First-principles data

Q: What does PET-OMAD-S (machine-learned potential) give for Sn₂Ge₂SeTe₃ (Cmmm)?
A: The lowest optical phonon at the zone centre (negative if imaginary) is -90.73 cm⁻¹.

Task: estimate the MACE-MPA-0+D3(BJ) (machine-learned potential) result for CaZrTi₂O₇ (C2).
Answer: lowest optical phonon at the zone centre (negative if imaginary) 92.55 cm⁻¹

Q: What does MACE-MPA-0 (machine-learned potential) give for W2CoNiAl4 (P4/mmm)?
A: The lowest optical phonon at the zone centre (negative if imaginary) is 36.51 cm⁻¹.

Task: estimate the DFT (PBEsol) result for Pu₂O₂S (P3̄m1) (+2.4% uniaxial strain along [0001]).
Answer: lowest optical phonon at the zone centre (negative if imaginary) 78.13 cm⁻¹

Q: What does PET-OMAD-S (machine-learned potential) give for Sr2AgPd3Al4 (P-4m2)?
A: The lowest optical phonon at the zone centre (negative if imaginary) is 60.00 cm⁻¹.

Task: estimate the MACE-MPA-0 (machine-learned potential) result for Ag₃Rh₃Ir₆Al₄ (Cm).
Answer: lowest optical phonon at the zone centre (negative if imaginary) 59.99 cm⁻¹

Task: estimate the EAM (force field) result for hexagonal close-packed Mg (+3% biaxial strain in the (0001) plane, other dimensions held).
Answer: lowest optical phonon at the zone centre (negative if imaginary) 159.2 cm⁻¹

Q: What does DFT (PBEsol) give for BaAg2TlSe4 (I-42m)?
A: The lowest optical phonon at the zone centre (negative if imaginary) is 34.92 cm⁻¹.

Task: estimate the PET-OMat-S (machine-learned potential) result for Pd₃Ni₅ (P4/mmm).
Answer: lowest optical phonon at the zone centre (negative if imaginary) 71.82 cm⁻¹

Q: What does DFT (PBEsol) give for Ti2Fe2Rh2InAl (P-4m2)?
A: The lowest optical phonon at the zone centre (negative if imaginary) is 133.3 cm⁻¹.

Task: estimate the DFT (PBEsol) result for MgCdHg2S4 (R3m).
Answer: lowest optical phonon at the zone centre (negative if imaginary) 23.00 cm⁻¹

Task: estimate the hybrid DFT (HSE06) result for MgCdSi₂As₄ (I4̄).
Answer: lowest optical phonon at the zone centre (negative if imaginary) 65.64 cm⁻¹

Task: estimate the PET-OMat-S+D3(BJ) (machine-learned potential) result for InAgSe₂ (P4̄2₁m).
Answer: lowest optical phonon at the zone centre (negative if imaginary) 24.91 cm⁻¹

Q: What does SevenNet-0 (machine-learned potential) give for FeCo₂Si (P4/mmm) (remark: doubtful: it relaxed to a cell whose proportions differ from the given one's by over 8%)?
A: The lowest optical phonon at the zone centre (negative if imaginary) is 148.6 cm⁻¹.

Q: What does PET-OMat-S (machine-learned potential) give for Al₆BSb₇ (R3m)?
A: The lowest optical phonon at the zone centre (negative if imaginary) is 28.83 cm⁻¹.

Task: estimate the PET-OMat-S (machine-learned potential) result for MnPd₃PtNi₃ (P4̄m2).
Answer: lowest optical phonon at the zone centre (negative if imaginary) 98.49 cm⁻¹

Q: What does MACE-MPA-0 (machine-learned potential) give for Ga₄NAs₂Sb (R3m)?
A: The lowest optical phonon at the zone centre (negative if imaginary) is 39.21 cm⁻¹.

Task: estimate the PET-MAD-S 1.6 (machine-learned potential) result for Mg₆Zn₄CdSi (Cmmm).
Answer: lowest optical phonon at the zone centre (negative if imaginary) 24.11 cm⁻¹

Task: estimate the DFT (PBEsol) result for Pt2Ge3 (P-3m1).
Answer: lowest optical phonon at the zone centre (negative if imaginary) 25.39 cm⁻¹

Task: estimate the PET-OMat-S+D3(BJ) (machine-learned potential) result for Ga₂SSeTe (Pm).
Answer: lowest optical phonon at the zone centre (negative if imaginary) 19.83 cm⁻¹

Q: What does PET-OMat-S (machine-learned potential) give for MgMnGe (P4/nmm)?
A: The lowest optical phonon at the zone centre (negative if imaginary) is 122.8 cm⁻¹.

Task: estimate the PET-OMat-S (machine-learned potential) result for La₄Ag₂CdGa (R3̄m).
Answer: lowest optical phonon at the zone centre (negative if imaginary) 35.67 cm⁻¹

Q: What does DFT (PBEsol) give for BaSrZr₂O₆ (R3m)?
A: The lowest optical phonon at the zone centre (negative if imaginary) is -142.4 cm⁻¹, the mean electronic relative permittivity is 4.761, the long-wavelength refractive index (mean over directions) is 2.182 and the birefringence (extraordinary less ordinary index) is -0.005.

Task: estimate the SevenNet-0 (machine-learned potential) result for Cd₃HgZnS₅ (R3m).
Answer: lowest optical phonon at the zone centre (negative if imaginary) 22.02 cm⁻¹

Q: What does HISS give for Ba3Al2Ge2 (Immm)?
A: The lowest optical phonon at the zone centre (negative if imaginary) is 53.65 cm⁻¹.

Task: estimate the MACE-MPA-0 (machine-learned potential) result for NiCu4 (P42/m).
Answer: lowest optical phonon at the zone centre (negative if imaginary) 120.7 cm⁻¹

Task: estimate the PET-OMat-S (machine-learned potential) result for Co₂Cu₂Al₃ (I4mm).
Answer: lowest optical phonon at the zone centre (negative if imaginary) 116.3 cm⁻¹

Q: What does PET-OMat-S (machine-learned potential) give for RuMo₂Si₂ (C2/m)?
A: The lowest optical phonon at the zone centre (negative if imaginary) is 100.5 cm⁻¹.

Task: estimate the PET-MAD-S 1.6+D3(BJ) (machine-learned potential) result for AuSi₆F₅ (Cmcm).
Answer: lowest optical phonon at the zone centre (negative if imaginary) -224.8 cm⁻¹

Q: What does SevenNet-l3i5 (machine-learned potential) give for Cu2Sc3AlO8 (R-3m)?
A: The lowest optical phonon at the zone centre (negative if imaginary) is -52.20 cm⁻¹.

Task: estimate the EAM (force field) result for Co₅PtAl₆ (Cmmm).
Answer: lowest optical phonon at the zone centre (negative if imaginary) -48.47 cm⁻¹

Q: What does PET-OMat-S (machine-learned potential) give for Cu₂InSn (Cmmm) (remark: doubtful: it relaxed to a cell whose proportions differ from the given one's by over 8%)?
A: The lowest optical phonon at the zone centre (negative if imaginary) is -62.59 cm⁻¹.